Simulation summary

crystal, system, theory, remark, adsorption energy relative to that on the clean surface (positive = destabilized) [eV]
SiHI2 adsorbed on Ni-terminated δ-Ni2Si(100) (axes b < a < c) precovered with 2.9 CH2CHCH2 per nm², 1.05 nm² cell, optB88-vdW//rev-vdW-DF2, "the same calculation in rev-vdW-DF2 missed its lab check on clean surfaces; the layer rearranges into a higher form than its reference, and a lower one may exist; an adsorbed state may be short-lived", 1.00
"adsorbed HCOOH on Ru(0001) bearing 1.3 preadsorbed 2,3-dimethylbutadiene (dmbd) molecules per nm²", "1.59 nm² cell, dmbd: 2,3-dimethylbutadiene", r2SCAN+rVV10//rev-vdW-DF2, the same calculation in rev-vdW-DF2 missed its lab check on clean surfaces; the clean surface's cell may differ in width, 0.04
Mo(CO)6 adsorbed on Si-terminated tetragonal MoSi2(112) precovered with 4.8 CH3 per nm², 1.65 nm² cell, RPBE//rev-vdW-DF2, the same calculation in rev-vdW-DF2 missed its lab check on clean surfaces; an adsorbed state may be short-lived; it binds differently on the clean surface, -0.79
SiH3CH3 adsorbed on Si-terminated MnP-type RhSi(011) (axes b < a < c) precovered with 4.4 PF3 per nm², periodic surface cell of 1.58 square nanometres, rev-vdW-DF2, this method missed its lab check on clean surfaces; it binds differently on the clean surface, 0.20
HI(ads) on Si-terminated t-WSi2(112) (F precoverage = 14.5 nm⁻²), periodic surface cell of 1.24 square nanometres, RPBE//rev-vdW-DF2, the same calculation in rev-vdW-DF2 missed its lab check on clean surfaces; the surface itself rearranges; the layer rearranges into a lower form than its reference; an adsorbed state may be short-lived; the layer has a lower arrangement that the search missed; may include a further rebuilding of the surface, 0.04
adsorbed CHOH on Rh(111) (cyclopentadienyl precoverage 1.3 nm⁻²), periodic surface cell of 1.57 square nanometres, rev-vdW-DF2, this method missed its lab check on clean surfaces; the clean surface's cell may differ in width, 0.00
Ta(CH3)3Cl2 on the Al-terminated (110) surface of Al3Ta precovered with 17.9 Ta/nm², periodic surface cell of 1.4 square nanometres, r2SCAN+rVV10//rev-vdW-DF2, the same calculation in rev-vdW-DF2 missed its lab check on clean surfaces; it may split as it lands; it binds differently on the clean surface, -5.74
Co(iPr-amd)2 adsorbed on Co/Si-terminated CoSi(100) precovered with 20.5 Co per nm², "1.56 nm² cell, iPr-amd: N,N'-diisopropylacetamidinate", RPBE//rev-vdW-DF2, "the same calculation in rev-vdW-DF2 missed its lab check on clean surfaces; may include the slab's own magnetism; close to its periodic image, so may depend on the cell's size; may be bound too weakly, as this method favours another spin", -0.23
MoCl4(ads) on NH-precovered Mo(321) with a NH areal density of 12.6 × 10^14 cm⁻², periodic surface cell of 1.11 square nanometres, RPBE//rev-vdW-DF2, the same calculation in rev-vdW-DF2 missed its lab check on clean surfaces; it may split as it lands; an adsorbed state may be short-lived, 1.14
Si2Cl6 adsorbed on Si-terminated CoSi2(111) precovered with 1.3 iPr-amd per nm², "1.49 nm² cell, iPr-amd: N,N'-diisopropylacetamidinate", r2SCAN+rVV10//rev-vdW-DF2, the same calculation in rev-vdW-DF2 missed its lab check on clean surfaces; the clean surface's cell may differ in width, -0.04
SiH3SiH2 adsorbed on Si-terminated NbSi2(10-12) precovered with 5.2 I per nm², 1.53 nm² cell, rev-vdW-DF2, "this method missed its lab check on clean surfaces; the layer rearranges into a higher form than its reference, and a lower one may exist; an adsorbed state may be short-lived; the clean surface was searched harder than the layer", 0.70
N2H4 on Ir(111) with 2.5 Me-amd nm⁻² preadsorbed, "1.61 nm² cell, Me-amd: N,N'-dimethylacetamidinate", rev-vdW-DF2, this method missed its lab check on clean surfaces; the clean surface's cell may differ in width, 0.45
SiH2I2 on the Si-terminated (10-12) surface of TaSi2 precovered with 7.9 Br/nm², periodic surface cell of 1.53 square nanometres, RPBE//rev-vdW-DF2, the same calculation in rev-vdW-DF2 missed its lab check on clean surfaces; the surface itself rearranges; an adsorbed state may be short-lived; it may split as it lands; the layer has a lower arrangement that the search missed; may include a further rebuilding of the surface; it binds differently on the clean surface, 0.18
H2 adsorbed on Al/Sc-terminated Al3Sc(111) precovered with 4.3 N(CH3)2 per nm², 1.16 nm² cell, RPBE//rev-vdW-DF2, the same calculation in rev-vdW-DF2 missed its lab check on clean surfaces; it binds differently on the clean surface, 0.00
SiH3SiH2SiH2 on the Si-terminated (110) surface of Mo3Si precovered with 5.9 I/nm², periodic surface cell of 1.35 square nanometres, rev-vdW-DF2, this method missed its lab check on clean surfaces; an adsorbate has partly split, 2.19
Ti(N(CH3)2)4 adsorbed on Si-terminated C54-TiSi2(111) precovered with 3.9 N(CH3)2 per nm², periodic surface cell of 1.82 square nanometres, RPBE//rev-vdW-DF2, the same calculation in rev-vdW-DF2 missed its lab check on clean surfaces; the search may have missed a lower arrangement of the layer; it binds differently on the clean surface, 0.05